Calculated properties

crystal & symmetry & system & theory & remark & result \\
\hline
BiSbTe3 & P2/m, No. 10 & - & r²SCAN+rVV10 & - & electron affinity of the monolayer 4.29 eV; layer thickness z_max − z_min from atomic coordinates 7.50 Å; interlayer spacing in the crystal 10.42 Å; min. interlayer contact length 3.87 Å \\
MnNi2Br6 & C2/m, No. 12 & - & HSE06 & - & computed monolayer bandgap Eg 3.07 eV \\
CuBiGdO4 & I4mm, No. 107 & - & r²SCAN+rVV10 & - & formation energy -2.05 eV/atom \\
2H delafossite copper indium oxide(10-11) slab & - & outermost layer a half-occupied layer of In, subsurface O, from the bulk band edges & HSE06 & - & IP 4.90 eV \\
TmPtSb & F-43m & Ge on Sb's site, in the growth that favours it most & r²SCAN with HSE06 band edges & - & formation energy with the Fermi level at midgap 0.06 eV \\
ScBiO4(311) slab & Cmmm, No. 65 & outermost layer O, subsurface O and BiSc, from the bulk band edges & HSE06 & - & electron affinity 5.55 eV \\
theta-aluminum(III) oxide & - & Mg-N pair (Mg_Al–N_O) & r2SCAN & Mg_Al–N_O(+3) has rearranged away from the named sites; the host may rearrange around Mg_Al–N_O(+3) & binding energy Eb for Mg_Al⁰ + N_O³⁺ → (Mg_Al-N_O)³⁺ (isolated defects minus complex) 1.01 eV \\
PdHfGe(11-3) slab & P21/m, No. 11 & outermost layer PdGe3, subsurface 2 Hf & r2SCAN & - & outward displacement of the outermost Ge atoms relative to the slab centre 0.08 Å; outward displacement of the outermost Pd atoms relative to the slab centre -0.27 Å \\
GaP (gallium monophosphide) & - & Au hopping between interstitial positions, charge state +1 & HSE06 & - & migration barrier for 3D diffusion 0.37 eV \\
Bi2TeO6 & P21/c, No. 14 & Te-on-Bi antisite (Te_Bi), equilibrated with the crystal's decomposition phases & r²SCAN with HSE06 band edges & further charges may be stable & formation energy with the Fermi level at midgap 1.21 eV \\
Sc3P(001) slab & Pnma, No. 62 & outermost layer P, subsurface 3 Sc & r2SCAN & - & surface energy γ 1.47 J m-2 \\
Ni2V2O7 (nickel(II) pyrovanadate) & C2/m, No. 12 & (010) face, outermost layer Ni, subsurface 2 O, from the bulk band edges & r²SCAN+U & - & electron affinity 4.93 eV \\